First-principles data

gas-phase dissociative ionization e⁻ + AcOMe → CH3C(O)OCH2 + H⁺ + 2 e⁻, parent molecule: methyl acetate; ωB97M-V//ωB97X-D3(BJ) (remark: a structure keeps a stray imaginary mode); thermodynamic energy threshold E_thr at 0 K 17.62 eV
gas-phase reaction e + TiHF → TiH + F⁺ + 2e; r2SCAN-D4//ωB97X-D3(BJ) (remark: not checked against measurements); thermodynamic energy threshold E_thr at 0 K 23.85 eV
gas-phase dissociative ionization e⁻ + SiH3(NEtMe) → SiH3⁺ + NEtMe + 2 e⁻; r2SCAN-D4//ωB97X-D3(BJ) (remark: not checked against measurements); thermodynamic energy threshold E_thr at 0 K 11.75 eV
gas-phase ion-pair formation e⁻ + GaCl2(NMe2) → GaCl(NMe2)⁺ + Cl⁻ + e⁻; ωB97M-V//ωB97X-D3(BJ) (remark: not checked against measurements); thermodynamic energy threshold E_thr at 0 K 7.99 eV
the gas-phase dissociative electron attachment e⁻ + ClF2 → ClF⁻ + F; PBE0-D3(BJ)//ωB97X-D3(BJ) (remark: not checked against measurements); thermodynamic energy threshold E_thr at 0 K -1.53 eV
gas-phase ion-pair formation e⁻ + Ru(allyl)(CO)2 → Ru(allyl)(CO)⁻ + CO⁺ + e⁻; ωB97M-V//ωB97X-D3(BJ) (remark: not checked against measurements; a ground state's spin is unsure); thermodynamic energy threshold E_thr at 0 K 15.29 eV
dissociative attachment process e + ClO2F → F + ClO2⁻ in the gas phase; ωB97M-V//ωB97X-D3(BJ) (remark: not checked against measurements); thermodynamic energy threshold E_thr at 0 K 0.01 eV
dissociative ionization of gas-phase OsO2F by electron impact to give OsO2⁺ + F + 2e⁻; PBE0-D3(BJ)//ωB97X-D3(BJ) (remark: not checked against measurements); thermodynamic energy threshold E_thr at 0 K 14.90 eV
loss of H⁻ from AsH(OH) on gas-phase electron attachment to leave neutral As(OH); PBE0-D3(BJ)//ωB97X-D3(BJ) (remark: not checked against measurements); thermodynamic energy threshold E_thr at 0 K 2.17 eV
the gas-phase dissociative electron attachment e⁻ + HfCl2Br2 → HfCl2Br⁻ + Br; r2SCAN-D4//ωB97X-D3(BJ) (remark: not checked against measurements); thermodynamic energy threshold E_thr at 0 K 3.46 eV
gas-phase dissociative electron attachment e⁻ + Mo(NtBu)Cl → Mo(NtBu) + Cl⁻; ωB97M-V//ωB97X-D3(BJ) (remark: not checked against measurements; a ground state's spin is unsure); thermodynamic energy threshold E_thr at 0 K 1.42 eV
gas-phase dissociative ionization e⁻ + NsBu2 → CH3CH2CH(CH3)NC(CH3)CH2CH3 + H⁺ + 2 e⁻, parent molecule: di-sec-butylaminyl radical; CCSD(T)//ωB97X-D3(BJ) (remark: not checked against measurements); thermodynamic energy threshold E_thr at 0 K 14.79 eV
gas-phase ion-pair formation e⁻ + Mo(PhEt)(CO)3 → Mo(PhEt)(CO)2⁻ + CO⁺ + e⁻, PhEt: ethylbenzene; ωB97M-V//ωB97X-D3(BJ) (remark: not checked against measurements); thermodynamic energy threshold E_thr at 0 K 15.28 eV
gas-phase dissociative ionization e⁻ + GeH(NMe2)2 → Ge(NMe2)2 + H⁺ + 2 e⁻; B2GP-PLYP-D3(BJ)//ωB97X-D3(BJ) (remark: not checked against measurements); thermodynamic energy threshold E_thr at 0 K 14.82 eV
the gas-phase dissociative ionization e⁻ + Ru(CO)4(PMe3) → Ru(CO)3(PMe3) + CO⁺ + 2 e⁻; ωB97M-V//ωB97X-D3(BJ) (remark: not checked against measurements); thermodynamic energy threshold E_thr at 0 K 15.66 eV
loss of I⁻ from RuI2(CO)2 on gas-phase electron attachment to leave neutral RuI(CO)2; B2GP-PLYP-D3(BJ)//ωB97X-D3(BJ) (remark: not checked against measurements); thermodynamic energy threshold E_thr at 0 K -0.65 eV
gas-phase dissociative electron attachment e⁻ + HfCp2(OMe)2 → HfCp(OMe)2⁻ + Cp; B2GP-PLYP-D3(BJ)//ωB97X-D3(BJ) (remark: not checked against measurements); thermodynamic energy threshold E_thr at 0 K 3.70 eV
dissociative ionization of gas-phase SiHClBr by electron impact to give SiClBr⁺ + H + 2e⁻; CCSD(T)//ωB97X-D3(BJ) (remark: not checked against measurements); thermodynamic energy threshold E_thr at 0 K 11.43 eV
gas-phase dissociative electron attachment e⁻ + SbEtCl2 → SbCl2⁻ + C2H5; PBE0-D3(BJ)//ωB97X-D3(BJ) (remark: not checked against measurements; a ground state's spin is unsure); thermodynamic energy threshold E_thr at 0 K 0.54 eV
gas-phase dissociative electron attachment e⁻ + MgHEt → MgEt⁻ + H; ωB97M-V//ωB97X-D3(BJ) (remark: not checked against measurements); thermodynamic energy threshold E_thr at 0 K 2.14 eV
gas-phase dissociative electron attachment e⁻ + Ru(allyl)I(CO) → Ru(allyl)(CO)⁻ + I; ωB97M-V//ωB97X-D3(BJ) (remark: not checked against measurements; a ground state's spin is unsure); thermodynamic energy threshold E_thr at 0 K 1.87 eV
dissociative ionization of gas-phase SiH(SiH3)2 by electron impact to give Si(SiH3)2⁺ + H + 2e⁻; r2SCAN-D4//ωB97X-D3(BJ) (remark: not checked against measurements); thermodynamic energy threshold E_thr at 0 K 10.98 eV
gas-phase reaction e + SiH(OH)2 → Si(OH)2 + H⁺ + 2e; B2GP-PLYP-D3(BJ)//ωB97X-D3(BJ) (remark: not checked against measurements); thermodynamic energy threshold E_thr at 0 K 15.29 eV
the gas-phase dissociative ionization e⁻ + Hdmae → dmae⁺ (rearranged) + H + 2 e⁻, parent molecule: 2-dimethylaminoethanol, dmae: 2-dimethylaminoethoxyl radical; ωB97M-V//ωB97X-D3(BJ); thermodynamic energy threshold E_thr at 0 K 9.25 eV